First-principles data

## rhombohedral NaRuP2O8 in R-3, no. 148
DFT-r2SCAN results
magnetization M: 0.00 Bohr magnetons per atom

## hexagonal GaNiNp in P-62m, no. 189
DFT-r2SCAN results
magnetization M: 0.00 Bohr magnetons per atom

## orthorhombic TcO3 (technetium(VI) oxide) in Pmmm, no. 47
DFT-r2SCAN results
magnetization M: 0.00 Bohr magnetons per atom

## NaLi2MoF6 in R3
DFT-r2SCAN results
remark: the magnetic order is undecided
magnetization M: 0.30 Bohr magnetons per atom